Calculated properties

MgCd$_{3}$O$_{4}$ in Pmmm, no. 47, Li substitutional on Mg (Li$_{Mg}$) | r2SCAN with HSE06 band edges | (0/-) thermodynamic transition level above the valence band edge: 0.01 eV | (0/-) thermodynamic transition level below the conduction band edge: 1.27 eV